Computed values

formula  case  method  remark  Cl 2p3/2 BE (vs. E_vac of the adsorbate-free surface, one-point calibration to experiment) [eV]
(-111)-oriented monoclinic HfO2 after surface hydroxylation (2.3 × 10¹⁴ terminal and 2.3 × 10¹⁴ bridging OH groups/cm²)  Cl atom (bonded to Hf of the surface; accepting an H bond from O) of reacted SiMe2Cl2 (split into C2H6ClSi (on Hf and O) and Cl (on Hf)), adsorbate coverage of 0.76 per nm²  r²SCAN ΔSCF on r²SCAN+rVV10 geometries  its lab check passed, but had no case like this; other products may be lower  202.91
hydroxylated α-Al2O3(1-102) surface with 4.1 terminal and 4.1 bridging OH groups per nm²  Cl atom (bonded to Al of the surface; accepting 2 H bonds from O) of reacted SiCl4 (split into Cl3Si (on O) and Cl (on Al)), adsorbate coverage of 0.82 per nm²  HSE06 ΔSCF on r²SCAN+rVV10 geometries  its lab check passed, but had no case like this; other products may be lower  203.90
bare monoclinic-phase ZrO2 (-111) substrate  Cl atom (in Cl3Ti; bonded to Ti, and to 2 Zr of the surface) of the adsorbed product of the step TiCl3* → TiCl2* + Cl* (earlier: TiCl4 dissociates at its bond to Cl), adsorbate coverage of 0.75 per nm²  HSE06 ΔSCF on r²SCAN+rVV10 geometries  its lab check passed, but had no case like this; the product may have lower forms  203.58
hydroxyl-terminated wurtzite ZnO(0001) with bridging OH at a surface density of 5.6 nm⁻²  Cl atom (bonded to Zn of the surface) of reacted Si2Cl6 (split into Cl5Si2 (on O) and Cl (on Zn)), adsorbate coverage of 0.92 per nm²  HSE06 ΔSCF on r²SCAN+rVV10 geometries  its lab check passed, but had no case like this; the slab has an unscreened polarization field; the slab's own field lowers the top's lines by roughly 0.2 eV against the substrate's; other products may be lower  201.45